Simulation summary

Q: What does r2SCAN+rVV10 give for the (0001) surface of NaDySe2 (R-3m) (ending in half a plane of Na over Se, from the bulk band edges) (remark: 4f levels left out)?
A: The EA is 1.15 eV.

Task: estimate the r2SCAN with HSE06 band edges result for the H interstitial in rhombohedral CaGe(BO<sub>3</sub>)<sub>2</sub> (R-3) (at the defect's most favorable μ limit).
Answer: formation energy at the VBM for charge state +1 -1.91 eV, formation energy at the VBM for charge state 0 3.27 eV and formation energy at the VBM for charge state -1 6.68 eV

Q: What does r²SCAN give for the hexagonal hafnium diboride (10-11) surface (B-terminated, with Hf beneath)?
A: The surface energy is 3.05 J m-2.

Q: What does r²SCAN give for the hexagonal Zr<sub>6</sub>SnBi<sub>2</sub> (10-10) surface (P-62m) (Zr-terminated, with Bi beneath)?
A: The surface energy is 1.37 J m-2.

Task: estimate the r²SCAN result for the (0001) surface of RuIr2 (P-3m1) (ending in Ir over Ru).
Answer: Δz of surface Ir (positive away from the slab center) -0.04 Å

Q: What does r²SCAN give for the tetragonal Ba<sub>9</sub>In<sub>4</sub> (100) surface (I4/m) (terminated by half a plane of Ba, with In beneath)?
A: The average surface stress (f<sub>xx</sub> + f<sub>yy</sub>)/2 (positive in tension) is 0.2 N/m.

Q: What does r2SCAN+rVV10 with HSE06 band edges give for a vacant Te site in tetragonal Ba<sub>2</sub>OTe (P4/nmm) (at the defect's most favorable μ limit)?
A: The formation energy at the VBM for charge state +2 is -3.57 eV, the formation energy at the VBM for charge state +1 is -2.12 eV and the formation energy at the VBM for charge state 0 is 0.35 eV.

Task: estimate the r2SCAN with HSE06 band edges result for interstitial O in Sr3W2O9 (C2/c) (in the growth that favours it most).
Answer: defect formation energy E^f for a mid-gap Fermi level 2.46 eV

Q: What does r²SCAN give for the (201) surface of Ag2CrO2(PO4) (C2/m) (ending in Ag2O over 3 O, from the bulk band edges)?
A: The ionization potential (IP) is 6.21 eV.

Q: What does r²SCAN give for the tetragonal CaCoNiSi<sub>2</sub> (101) surface (I-4m2) (Ca-terminated, with Co beneath and, on the other side, Ni-terminated, with Si beneath)?
A: The surface energy averaged over both terminations is 1.74 J m-2 and the directionally averaged mean tensile surface stress f is 0.7 N/m.

Q: What does r2SCAN with HSE06 band edges give for N on O's site in Sr2ZnMoO6 (I4/m) (site 4e at 0 0 0.26, in the growth that favours it most)?
A: The formation energy at the VBM for charge state +3 is -2.09 eV, the formation energy at the VBM for charge state +2 is -0.90 eV and the formation energy at the VBM for charge state -1 is 4.01 eV.

Task: estimate the r²SCAN result for the beta-antimony(III,V) oxide (11-1) surface (terminated by O (out of SbO), with Sb (out of SbO) and O beneath, from the bulk band edges).
Answer: ionization potential (IP) 6.46 eV